Computed values

* unsupported 6-cation-layer HfO<sub>2</sub> (101) slab cleaved from the tetragonal P42/nmc phase, bare slab, Al-doped in the central layers, 2 Hf replaced and 1 O removed per 45 Å² cell, indexed to a 3.6 × 3.6 × 5.2 Å cell: r2SCAN+rVV10 (remark: not checked against measurements; the doped film is only metastable) mean effective co-ordination number of aluminum 4.0, average length of the bonds formed by aluminum 1.801 Å, average Bader charge of Al 2.49 e, Al–Al NN distance 5.39 Å, shortest Al–vacancy distance d(Al–V_O) 2.66 Å, average change in bond vectors far from the dopants 0.13 Å